Simulation summary

glassy bismuth titanium tellurium oxide (Bi/(Bi+Ti+Te) = 0.34, Ti/(Bi+Ti+Te) = 0.07) / r²SCAN+rVV10 (remark: a learned potential made the glass; this method failed its lab check; its conductivities tend to be low) / Allen–Feldman (AF) thermal conductivity at room temperature: 0.489 W m-1 K-1 / D_th at room temperature: 0.239 mm²/s